First-principles data

When Ni8PdPt3Ir4O32 (Pmm2, #25) is calculated with r2SCAN, the net spin moment is 0.00 μB/atom.
We ran r2SCAN+rVV10 on CaThTe2 (P4/mmm, #123) and found that its net spin moment is 0.00 μB/atom.
When SrHfSiO5 (C2/c) is calculated with HSE06, the net spin moment is 0.00 μB/atom.
We ran r2SCAN on Mg4ScHf3N8 (P-4m2, #115) and found that its net spin moment is 0.00 μB/atom.
We ran r2SCAN on LiFeIr3Al (P3m1, #156) and found that its net spin moment is 0.00 μB/atom.
We ran r2SCAN on Ba2PbTiO6 (Fm-3m, #225) and found that its net spin moment is 0.00 μB/atom.
When Sc2TeSe2 (Fdd2, #43) is calculated with r2SCAN+rVV10, the net spin moment is 0.00 μB/atom.
We ran r2SCAN on La2SiON2Cl2 (I-4, #82) and found that its net spin moment is 0.00 μB/atom.
When SnSi2S5 (P41212, #92) is calculated with r2SCAN+rVV10, the net spin moment is 0.00 μB/atom.
We ran r2SCAN on Nb3MoN5 (Cm, #8) and found that its net spin moment is 0.00 μB/atom.
When Cs2PtTe2S (P-1, #2) is calculated with r2SCAN, the net spin moment is 0.00 μB/atom.
When Mg5InSb4 (P2/m, #10) is calculated with r2SCAN, the net spin moment is 0.00 μB/atom.